- amorphous In-Ga-Zn oxide (In:Ga:Zn = 2:3:1), metal atom (of those within 4 Å) whose 1s level changes most at an O vacancy (charge +2): DFT-r2SCAN (remark: such values missed their lab check, which had only other elements; a learned potential made the glass; some sites include a lasting rearrangement of the glass) size of the quadrupole coupling C_Q of ¹¹⁵In (mean over 14 sites where that is In) 286 MHz, size of the quadrupole coupling C_Q of ¹¹⁵In (lowest of 14 sites where that is In) 181 MHz, size of the quadrupole coupling C_Q of ¹¹⁵In (highest of 14 sites where that is In) 666 MHz, scatter (1σ) of the size of the quadrupole coupling C_Q of ¹¹⁵In (over 14 sites where that is In) 119 MHz, size of the quadrupole coupling C_Q of ¹¹⁵In (mean over the 4 sites where it's bonded to 4 O) 364 MHz, size of the quadrupole coupling C_Q of ¹¹⁵In (mean over the 9 sites where it's bonded to 5 O) 248 MHz
- amorphous In-Ga-Zn oxide (In:Ga:Zn = 2:1:1), metal atom (of those within 4 Å) whose 1s level changes most at interstitial H (charge +1): HSE06 on r2SCAN geometries (remark: such values missed their lab check, which had only other elements; a learned potential made the glass; some sites include a lasting rearrangement of the glass) size of the quadrupole coupling C_Q of ¹¹⁵In (mean over 19 sites where that is In) 258 MHz, size of the quadrupole coupling C_Q of ¹¹⁵In (lowest of 19 sites where that is In) 122 MHz, size of the quadrupole coupling C_Q of ¹¹⁵In (highest of 19 sites where that is In) 385 MHz, scatter (1σ) of the size of the quadrupole coupling C_Q of ¹¹⁵In (over 19 sites where that is In) 81 MHz, size of the quadrupole coupling C_Q of ¹¹⁵In (mean over the 11 sites where it's bonded to 5 O) 261 MHz
- a-InGaZnO4 obtained at a quenching rate of 3 K ps⁻¹, metal with a share of the trapped electrons at an O vacancy (charge 0): HSE06 on r2SCAN geometries (remark: such values missed their lab check, which had only other elements; a learned potential made the glass; some sites may ionize in a larger cell; some sites include a lasting rearrangement of the glass) size of the quadrupole coupling C_Q of ¹¹⁵In (mean over the 9 sites where it's bonded to 5 O) 229 MHz
- amorphous In-Ga-Zn oxide (In:Ga:Zn = 3:2:1), metal with a share of the trapped electrons at an O vacancy (charge 0): LAK on r2SCAN geometries (remark: such values missed their lab check, which had only other elements; a learned potential made the glass; some sites may ionize in a larger cell; some sites aren't minima in HSE06; some sites include a lasting rearrangement of the glass) size of the quadrupole coupling C_Q of ¹¹⁵In (mean over 28 sites where that is In) 224 MHz, size of the quadrupole coupling C_Q of ¹¹⁵In (lowest of 28 sites where that is In) 95 MHz, size of the quadrupole coupling C_Q of ¹¹⁵In (highest of 28 sites where that is In) 388 MHz, scatter (1σ) of the size of the quadrupole coupling C_Q of ¹¹⁵In (over 28 sites where that is In) 80 MHz, size of the quadrupole coupling C_Q of ¹¹⁵In (mean over the 5 sites where it's bonded to 3 O) 313 MHz, size of the quadrupole coupling C_Q of ¹¹⁵In (mean over the 14 sites where it's bonded to 4 O) 211 MHz
- amorphous In-Ga oxide (In:Ga = 1:1), metal atom (of those within 4 Å) whose 1s level changes most at an O vacancy (charge +2): LAK on r2SCAN geometries (remark: such values missed their lab check, which had only other elements; a learned potential made the glass; some sites aren't minima in HSE06; some sites include a lasting rearrangement of the glass) size of the quadrupole coupling C_Q of ¹¹⁵In (mean over the 7 sites where it's bonded to 6 O) 245 MHz
- amorphous ternary oxide containing indium and zinc in a mole ratio of 5 to 1, nearest metal to an H on metal at interstitial H (charge -1): DFT-r2SCAN (remark: such values missed their lab check, which had only other elements; a learned potential made the glass; some sites aren't minima in HSE06; some sites include a lasting rearrangement of the glass; most sites probably have a lower form) size of the quadrupole coupling C_Q of ¹¹⁵In (mean over 25 sites where that is In) 234 MHz, size of the quadrupole coupling C_Q of ¹¹⁵In (lowest of 25 sites where that is In) 80 MHz, size of the quadrupole coupling C_Q of ¹¹⁵In (highest of 25 sites where that is In) 474 MHz, scatter (1σ) of the size of the quadrupole coupling C_Q of ¹¹⁵In (over 25 sites where that is In) 90 MHz, size of the quadrupole coupling C_Q of ¹¹⁵In (mean over the 6 sites where it's bonded to 4 O and 1 H) 223 MHz, size of the quadrupole coupling C_Q of ¹¹⁵In (mean over the 18 sites where it's bonded to 5 O and 1 H) 224 MHz
- amorphous InGaZnO_x (In/Ga/Zn molar ratio 1/3/6), metal with a share of the trapped electrons at interstitial H (charge -1; with two electrons trapped on metals): LAK on r2SCAN geometries (remark: such values missed their lab check, which had only other elements; a learned potential made the glass; some sites may ionize in a larger cell; most sites include a lasting rearrangement of the glass; most sites are probably less stable than at charge +1) size of the quadrupole coupling C_Q of ¹¹⁵In (mean over 17 sites where that is In) 304 MHz, size of the quadrupole coupling C_Q of ¹¹⁵In (lowest of 17 sites where that is In) 78 MHz, size of the quadrupole coupling C_Q of ¹¹⁵In (highest of 17 sites where that is In) 441 MHz, scatter (1σ) of the size of the quadrupole coupling C_Q of ¹¹⁵In (over 17 sites where that is In) 97 MHz, size of the quadrupole coupling C_Q of ¹¹⁵In (mean over the 6 sites where it's bonded to 3 O) 357 MHz, size of the quadrupole coupling C_Q of ¹¹⁵In (mean over the 10 sites where it's bonded to 4 O) 295 MHz
- amorphous InGaZnO_x (In/Ga/Zn molar ratio 2/1/3), metal with a share of the trapped electrons at an O vacancy (charge 0): LAK on r2SCAN geometries (remark: such values missed their lab check, which had only other elements; a learned potential made the glass; some sites may ionize in a larger cell; some sites include a lasting rearrangement of the glass) size of the quadrupole coupling C_Q of ¹¹⁵In (mean over 24 sites where that is In) 246 MHz, size of the quadrupole coupling C_Q of ¹¹⁵In (lowest of 24 sites where that is In) 83 MHz, size of the quadrupole coupling C_Q of ¹¹⁵In (highest of 24 sites where that is In) 461 MHz, scatter (1σ) of the size of the quadrupole coupling C_Q of ¹¹⁵In (over 24 sites where that is In) 94 MHz, size of the quadrupole coupling C_Q of ¹¹⁵In (mean over the 4 sites where it's bonded to 3 O) 327 MHz, size of the quadrupole coupling C_Q of ¹¹⁵In (mean over the 15 sites where it's bonded to 4 O) 232 MHz